Computed values

- cubic AgIn2 (No. 225), neutral N_i defect, 24-atom cell, In-rich: r²SCAN+SOC (remark: doubtful) formation energy 2.5 eV
- hexagonal CuGe (No. 194), neutral v_Ge defect, 32-atom cell, Ge-rich: DFT (PBEsol) formation energy 1.3 eV
- monoclinic Co2Pd3Ni3 (No. 8), neutral Ni_Pd defect (next to 4 Co, 5 Ni and 3 Pd), 24-atom cell, from the pure elements: HSE06 hybrid DFT (remark: doubtful: it includes the strain energy of another functional's geometry) formation energy 0.0 eV
- triclinic InAl5PAs5 (No. 1), neutral v_As defect (site 1 of 5), 36-atom cell, from the pure elements: MACE-MPA-0 (machine-learned potential) formation energy 2.8 eV
- trigonal lutetium oxysulfide (No. 164), neutral O_i defect, 30-atom cell, from the pure elements: DFT (PBEsol) formation energy -0.2 eV
- trigonal Hf3Pt2NiAl3 (No. 157), neutral v_Pt defect, 27-atom cell, from the pure elements: MACE-MPA-0 (machine-learned potential) formation energy 3.6 eV
- Ge7Si4C3 (R3m), neutral Ge vacancy (site 2 of 7), 42-atom cell, from the pure elements: PET-OMAD-S (machine-learned potential) formation energy 0.7 eV
- KVCl6 (F-43m), neutral K vacancy, 32-atom cell, from the pure elements: r2SCAN meta-GGA formation energy 5.5 eV
- IrB3 (P-6m2), neutral Ir vacancy, 72-atom cell, Ir-rich: DFT (PBEsol) (remark: doubtful) formation energy 0.3 eV
- monoclinic Mg2La3Ga9 (No. 12), neutral Mg_Ga defect (3-fold site), 28-atom cell, from the pure elements: AM05 (remark: doubtful: it includes the strain energy of another functional's geometry) formation energy 0.7 eV
- In3GaAl3P7 (Imm2), neutral Li interstitial, 28-atom cell, from the pure elements: HSE06 hybrid DFT (remark: doubtful: it includes the strain energy of another functional's geometry) formation energy 0.7 eV
- trigonal Ba3Sc2NbO9 (No. 164), neutral v_Ba defect (site 2 of 2), 30-atom cell, from the pure elements: HSE06 hybrid DFT (remark: doubtful: it includes the strain energy of another functional's geometry) formation energy 10.8 eV
- Ti3Zn2N (P4132), neutral Zn vacancy, 24-atom cell, from the pure elements: PET-OMat-S (machine-learned potential) formation energy 2.1 eV
- orthorhombic Au5Ag3In6Sn2 (No. 25), neutral Au_In defect (site 4 of 4), 32-atom cell, from the pure elements: DFT (PBEsol) formation energy 0.6 eV
- monoclinic In2GaAl3N6 (No. 6), neutral v_N defect (site 2 of 6), 24-atom cell, from the pure elements: BEEF-vdW (remark: doubtful: it includes the strain energy of another functional's geometry) formation energy 2.9 eV
- Ag4Cu3 (R-3m), neutral Cu vacancy (next to 12 Cu), 28-atom cell, Ag-rich: r²SCAN+SOC (remark: doubtful: it includes the strain energy of another functional's geometry) formation energy 1.4 eV